Crystal; Space group; Case; Theory; Remark; Result
4H-silicon carbide; -; As_Si-V_Si pair; HSE06 hybrid DFT; "As_Si–v_Si can rearrange into a lower defect; v_Si can rearrange into a lower defect"; "binding energy of the complex (positive means attraction) for (As_Si-V_Si)′ from As_Si^• + V_Si′′ 1.08 eV; binding energy of the complex (positive means attraction) for (As_Si-V_Si)′′ from As_Si^• + V_Si′′′ 1.46 eV"
hafnium silicate; I41/amd; N_O-P_Si pair; PBE0; N_O–P_Si(+5) may not be converged; binding energy of the complex (positive means attraction) for (N_O-P_Si)^••••• from N_O^•••• + P_Si^• -0.74 eV
InGaZnO4; P2/m; N on O's site next to a vacancy of O, an ordered alloy; r2SCAN meta-GGA; "N_O–v_O(+6) may not be converged; N_O(+4) may not be converged"; binding energy of the complex (positive means attraction) for (N_O-V_O)^•••••• from N_O^•••• + V_O^•• -1.71 eV
sphalerite (zinc sulphide); -; H_i-H_i pair; HSE06 hybrid DFT; -; "binding energy of the complex (positive means attraction) for (H_i-H_i)^•• from H_i^• + H_i^• -0.41 eV; binding energy of the complex (positive means attraction) for (H_i-H_i)^× from H_i′ + H_i^• 2.63 eV"